DFT results

PBEsol predicts that a thin (110)-oriented layer of LiIrGa2 (with a thickness of about 8 Å) has a lattice parameter along the a axis of 4.266 angstrom, a lattice parameter b of 6.033 angstrom, a nearest-neighbor distance averaged over all atoms of 2.564 angstrom and a height difference Δz between the highest and lowest atoms of 7.619 angstrom.
PBE predicts that Au2Ag3Pd3In2 (Pm, #6) (remark: doubtful: it includes the strain energy of another functional's geometry) has a formation energy per atom of -0.06 eV atom⁻¹.
SCAN predicts that ordered Ta0.5Nb0.5C (P-6m2, #187) has a theoretical VBM–CBM gap of 0.00 eV.
SCAN gives a sheet of InGaSe2 (R3m) (2 layers) (remark: doubtful) a conduction band minimum below the vacuum level of 4.27 eV.
PBE gives an isolated sheet of Sb2Se3 a theoretical largest gap near E_F of 0.755 eV and a theoretical HOMO-LUMO gap of 0.755 eV.
LDA predicts that a neutral rubidium vacancy in CsRbPdCl6 (F-43m, #216) (36-atom cell, chemical potentials of the pure elements) (remark: doubtful: it includes the strain energy of another functional's geometry) has an E_form of 6.22 eV.
r²SCAN predicts that the (110) surface of NbRh (P4/mmm) (10.0 Å film) has a γ_surf of 2.60 J/m^2.
PBEsol gives the (010) NaSc2AgO4 surface (C2/m, #12) (6.4 Å slab) an ionization potential of 4.79 eV.